DFT results

Task: estimate the GFN1-xTB (tight binding) result for zinc-blende GaAs (+2.25% shear strain between [110] and [001]).
Answer: energy relative to the unstrained cell 1.342 meV/atom and shear stress 0.813 GPa

Task: estimate the PET-OMAD-S (machine-learned potential) result for tetragonal Ti2Pt2GeSi (P-4m2) (+2.25% shear strain between [001] and [110]).
Answer: energy relative to the unstrained cell 2.305 meV/atom and shear stress 1.912 GPa

Q: What does GGA-PBE give for zinc-blende GaSb (F-43m) (+1.5% biaxial strain in the (110) plane)?
A: The energy relative to the unstrained cell is 4.084 meV/atom and the mean in-plane stress, positive in tension is 1.426 GPa.

Q: What does PET-MAD-S 1.6 (machine-learned potential) give for B2 CoAl (Pm-3m) (+2.25% biaxial strain in the (111) plane, other dimensions held)?
A: The energy relative to the unstrained cell is 14.17 meV/atom and the mean in-plane stress, positive in tension is 8.597 GPa.

Task: estimate the rigid-ion Morse (force field) result for rutile SnO2 (P42/mnm) (-2.4% biaxial strain in the (001) plane).
Answer: energy relative to the unstrained cell 18.29 meV/atom and mean in-plane stress, positive in tension -10.54 GPa

Q: What does GGA-PBE give for BN (F-43m) (-3% uniaxial strain along [110])?
A: The energy relative to the unstrained cell is 16.26 meV/atom and the uniaxial stress, positive in tension is -29.13 GPa.

Task: estimate the GGA-PBE result for trigonal AlB2N2P (P3m1) (+0.75% biaxial strain in the (0001) plane).
Answer: energy relative to the unstrained cell 1.413 meV/atom and mean in-plane stress, positive in tension 3.146 GPa

Task: estimate the LDA result for rock-salt NaCl (Fm-3m) (+1.5% biaxial strain in the (001) plane).
Answer: energy relative to the unstrained cell 2.227 meV/atom and mean in-plane stress, positive in tension 1.083 GPa

Q: What does r2SCAN+SOC give for WC-type ZrTe (+2.4% uniaxial strain along [0001])?
A: The energy relative to the unstrained cell is 5.421 meV/atom and the uniaxial stress, positive in tension is 3.077 GPa.

Task: estimate the GFN1-xTB (tight binding) result for trigonal GaAlP2 (P3m1) (-1% biaxial strain in the (0001) plane).
Answer: energy relative to the unstrained cell 2.175 meV/atom and mean in-plane stress, positive in tension -1.626 GPa

Task: estimate the optB88-vdW result for trigonal GaAlN2 (P3m1) (+2.4% biaxial strain in the (0001) plane).
Answer: energy relative to the unstrained cell 16.64 meV/atom and mean in-plane stress, positive in tension 9.324 GPa

Q: What does LDA give for antifluorite Na2S (Fm-3m) (+1.5% biaxial strain in the (110) plane)?
A: The energy relative to the unstrained cell is 2.116 meV/atom and the mean in-plane stress, positive in tension is 0.994 GPa.

Task: estimate the CHGNet 0.3.0 (machine-learned potential) result for hexagonal LiBC (P63/mmc) (+0.5% uniaxial strain along [1-100]).
Answer: energy relative to the unstrained cell 0.228 meV/atom and uniaxial stress, positive in tension 1.827 GPa

Task: estimate the GFN1-xTB (tight binding) result for zinc-blende GaP (F-43m) (-0.75% biaxial strain in the (001) plane).
Answer: energy relative to the unstrained cell 0.849 meV/atom and mean in-plane stress, positive in tension -0.822 GPa

Task: estimate the r²SCAN result for orthorhombic Si2GeSn (Pmm2) (+2.25% biaxial strain in the (001) plane).
Answer: energy relative to the unstrained cell 9.490 meV/atom and mean in-plane stress, positive in tension 2.782 GPa

Task: estimate the r²SCAN result for tetragonal MgZnO2 (P4/mmm) (+1.6% biaxial strain in the (110) plane).
Answer: energy relative to the unstrained cell 4.155 meV/atom and mean in-plane stress, positive in tension 4.279 GPa